First-principles data

Compound & Symmetry & Case & Method & Remark & Computed band gap [eV] \\
\hline
AgSeO3 & P21/m & +4.5% (001) biaxial strain, out-of-plane dimension fixed & HSE & doubtful: two programs disagree under PBEsol & 2.24 \\
Ti$_2$V$_2$NiZn & I$\bar{4}$m2 & - & BEEF-vdW & - & 0.00 \\
CuHg2AlTe4 & I-42m & - & r²SCAN & - & 0.44 \\
NaSe & R3m & - & r²SCAN & - & 0.72 \\
Rb2Zn2PAs & P-6m2 & - & GGA-PBEsol & - & 0.39 \\
GeC & R-3m & - & HSE & - & 1.21 \\
WMo$_2$ & Cmcm & - & HSE & - & 0.00 \\
MnNi4 & Immm & - & PBEsol+DMFT & - & 0.00 \\
Mg$_3$Cd$_3$Se$_2$Te$_4$ & P3m1 & +1% biaxial strain in the (0001) plane & evGW@r²SCAN & - & 2.30 \\
Au$_3$Zn & Pm$\bar{3}$m & - & HSE & - & 0.00 \\
SrBe$_2$P$_2$ & I4/mmm & - & r²SCAN & - & 1.02 \\
MoTiSi$_3$C$_5$ & P3m1 & - & HSE & - & 0.00 \\